crystal, space group, method, remark, enthalpy of formation [eV atom⁻¹], observed
monoclinic SnHgAg2TeSe3, Cm, r²SCAN, -, -0.26, -
triclinic Hg3As2Cl2, P-1, r2SCAN+D3(BJ), -, -0.39, -
rhombohedral In2GaNaCl6, R-3, optB88-vdW, -, -1.56, -
Na4AgI5, Immm, r2SCAN+D4, -, -1.40, -
trigonal PtZrHfS6, P3m1, DFT-LDA, doubtful: it includes the strain energy of another functional's geometry, -1.30, -
monoclinic Zn2Au2Cs2TeSe3, Cm, PET-MAD-S 1.6 (machine-learned potential), -, -0.85, -
rhombohedral AlGa4SbAs4, R3m, HSE, -, -0.42, -
cubic Cu4AgTi, F-43m, r2SCAN+SOC, -, -0.04, -
orthorhombic AlRu4Ta3, Cmmm, LAK, doubtful: it includes the strain energy of another functional's geometry, -0.59, -
MgBeZn2S4, P3m1, GGA-PBEsol, -, -0.99, -
orthorhombic Li2GeSe2Te, Imm2, HSE, -, -0.81, -
Co3NiRu4, Im-3m, r²SCAN, -, 0.25, -
tetragonal HgPdYGe2, I-4m2, r²SCAN, -, -0.48, -
tetragonal Ag8Cr, I4/mmm, optB88-vdW, doubtful: it includes the strain energy of another functional's geometry, 0.13, -
tetragonal Al4Ru5Ta, P4/mmm, vdW-DF3-opt2, doubtful: it includes the strain energy of another functional's geometry, -0.64, -
trigonal ZrCu2P2, P-3m1, PET-OMat-S (machine-learned potential), -, -0.67, -
In2SeS, Pmn21, r2SCAN+D3(BJ), -, -0.70, -
tetragonal HfSiO4 (hafnium silicate), I-4m2, r²SCAN, doubtful: two programs disagree under PBEsol, -3.31, "HfSiO4 (hafnon (zircon structure), I41/amd): formation enthalpy -2050.6 kJ/mol (298 K, drop solution calorimetry)"
tetragonal Pd6NbSb, P4/mmm, r²SCAN, -, -0.38, -
rhombohedral Sn3TiS6Se2, R-3m, DFT-LDA, doubtful: it includes the strain energy of another functional's geometry, -0.63, -
cubic ZnCuRhY, F-43m, r2SCAN+D3(BJ), -, -0.37, -
LiCuSc2S4, I-42m, optB88-vdW, -, -1.60, -
BaAl2S4, I422, PET-MAD-S 1.6 (machine-learned potential), -, -1.75, -
hexagonal GaP (gallium phosphide), P-6m2, DFT-LDA, -, 0.08, GaP (F-43m): formation enthalpy -24 kcal/mol (298 K)
RbAuTe, P63/mmc, PET-MAD-S 1.6 (machine-learned potential), -, -0.77, -
trigonal Nb2VZrN4, P3m1, HSE, -, -1.29, -
rhombohedral Sn4Se7S, R3m, mBEEF, -, -0.33, -
Sr2BaCd, P4mm, r²SCAN, -, -0.18, -
monoclinic InAgSTe, Cc, r²SCAN, -, -0.47, -
cubic Ni4TiSc, F-43m, PET-OMat-S (machine-learned potential), -, -0.43, -
cubic Pt3PdZr4Ge4, P-43m, AM05, -, -0.96, -
CaAgRhH6, F-43m, RPA@r2SCAN, -, -0.27, -